DFT results

Task: estimate the DFT-PBEsol result for CdSb in Pbca (-3% biaxial strain in the (010) plane).
Answer: calculated VBM–CBM gap 0.0 eV
In the lab, unstrained CdSb (Pbca) shows a band gap of 0.5 eV.

Task: estimate the PET-OMAD-S (machine-learned potential) result for Au2Pb in Fd-3m (-0.8% biaxial strain in the (001) plane).
Answer: elastic strain energy 0.278 meV atom⁻¹ and average in-plane stress (σ_xx + σ_yy)/2 (tensile > 0) -0.308 GPa

Q: What does DFT-PBEsol give for the tin titanium carbide SnTiC₂ in No. 166 (-3.6% biaxial strain parallel to (0001))?
A: The atomic volume is 11 Å³/atom.

Task: estimate the PBE+D3(BJ) result for the niobium platinum selenide NbPtSe₄ in No. 10.
Answer: D_calc 7.816 g/cc, mean distance to the closest neighbouring atom 2.553 angstrom, lattice parameter a 5.662 angstrom, cell parameter along the b axis 3.628 angstrom, unit cell dimension c 6.247 angstrom and conventional-cell β 90.78 deg

Task: estimate the DFT-PBEsol result for 2H-carborundum in No. 186 (P = 12 GPa, initial structure: wurtzite).
Answer: lowest q = 0 optical phonon frequency ν_opt (minus sign if imaginary) 250.9 cm^-1 and average electronic part of the relative permittivity 7.008
In experiments on SiC (2H, P63mc) at ambient pressure, the electronic permittivity is 6.51 (in the basal plane).

Q: What does DFT-PBEsol give for TiWAl in Fmm2 (-1.6% uniaxial strain along [010])?
A: The calculated VBM–CBM gap is 0.0 eV.

Q: What does GFN1-xTB (tight binding) give for 3C-germanium carbide?
A: The energy relative to the Cm phase is -76.04 meV atom⁻¹.

Task: estimate the DFT (LDA) result for Sr2TiSnO6 in P4mm (+2.25% biaxial strain in the (001) plane) (remark: doubtful).
Answer: conduction-band effective mass 3.01 mₑ

Q: What does DFT-PBEsol give for Ru2PtNi in P4/mmm (-1.2% uniaxial strain along [100])?
A: The unit cell dimension c is 3.839 angstrom, the D_calc is 14.50 g/cc, the mean distance to the closest neighbouring atom is 2.608 angstrom, the minimum first-shell distance around Pt is 2.608 angstrom, the maximum first-shell bond length around platinum is 2.671 angstrom and the average strain perpendicular to the loading direction is 0.413 %.

Task: estimate the DFT-PBE result for Si3Ge2Sn in Imm2 (+1% biaxial strain in the (001) plane).
Answer: lattice parameter a 4.102 angstrom, cell parameter along the b axis 4.108 angstrom, unit cell dimension c 17.16 angstrom, D_calc 3.999 g/cc, mean distance to the closest neighbouring atom 2.470 angstrom and minimum first-shell distance around Sn 2.589 angstrom

Task: estimate the DFT-r2SCAN result for intermetallic MgAuGa in No. 189 (+2% biaxial strain parallel to (112̄0), zero out-of-plane strain).
Answer: mean distance to the closest neighbouring atom 2.732 angstrom, minimum first-shell distance around Mg 2.817 angstrom and maximum first-shell bond length around magnesium 3.453 angstrom

Task: estimate the DFT-PBE result for Na6CS in R-3m.
Answer: mean density of states in a window of roughly ±0.2 eV centred on E_F 0.148 states/eV per atom